r²SCAN+rVV10 gives melt-quenched amorphous tantalum barium tellurium oxide (Ta<sub>0.52</sub>Ba<sub>0.27</sub>Te<sub>0.21</sub>O<sub>1.99</sub>) (remark: a learned potential made the glass) a volumetric mass density of 6.583 g/cc, a Young's modulus of elasticity of 58.0 GPa, a mean cationic coordination number ⟨CN⟩ of 5.96, a mean nearest-neighbour bond distance of 2.279 angstrom and a per-atom formation energy of -2.74 eV atom⁻¹.